Computed values

tetragonal LuNaSSe [I4_1md], (100) surface plane, film thickness 11.2 Å | HSE06@PBE | electron affinity 2.46 eV
PbFCl-type BaHCl, (100) surface plane, film thickness 4.3 Å | HSE06@PBE | electron affinity 1.13 eV
rock-salt MgO, (110) surface plane, film thickness 14.9 Å | PBE0@PBE | electron affinity 1.88 eV; vs measured: MgO (Fm-3m): electron affinity 1 eV
SnGeSe2, sheet | DFT (LDA) | electron affinity 3.64 eV
orthorhombic InGa3AlAs5 [Imm2], (010) surface plane, film thickness 8.1 Å | HSEsol | electron affinity 3.86 eV
low quartz (SiO2), (0001) surface plane, film thickness 7.3 Å | PW91 | electron affinity 4.49 eV; vs measured: SiO2 (amorphous): electron affinity 0.9 eV (300 K, approximate)
Ga2Al2P3Cl3, slab model of the (100) surface, about 10 Å thick, orientation given in the ordered crystal's axes, with arsenic in place of the outermost phosphorus | HSE06@PBE | electron affinity 3.73 eV
cubic CdTe, (110) surface plane, film thickness 11.7 Å | DFT-PBE | electron affinity 4.04 eV; vs measured: CdTe (zinc blende, F-43m): electron affinity 4.3 eV
rhombohedral ordered HgS0.5Te0.5 [R3m], (11-20) surface plane, film thickness 6.6 Å | DFT-PBE | electron affinity 4.38 eV
HfMoO5 [Cm], (010) surface, 5.7 Å film | DFT-PBEsol | electron affinity 4.57 eV
triclinic ScTaO4 [P-1], (010) surface plane, film thickness 10.2 Å | DFT (r2SCAN) | electron affinity 0.84 eV
monoclinic BiSbS3 [Cm], two-dimensional crystal, thickness of 2 layers | PBE+D3 (remark: doubtful) | electron affinity 5.31 eV
monoclinic ordered Sb2Se1.5Te1.5 [C2/m], two-dimensional crystal, thickness of 2 layers | DFT (LDA) | electron affinity 4.91 eV
trigonal In2GaAs2Sb [P3m1], (11-20) surface plane, film thickness 8.6 Å | DFT-PBEsol | electron affinity 3.99 eV
rhombohedral ordered Cd0.2Zn0.8S [R3m], (11-20) surface plane, film thickness 3.8 Å | DFT (LDA) | electron affinity 3.41 eV
zinc-blende SiGe [F-43m], (110) surface, 15.9 Å film, hydrogen-capped | DFT-PBE | electron affinity 3.55 eV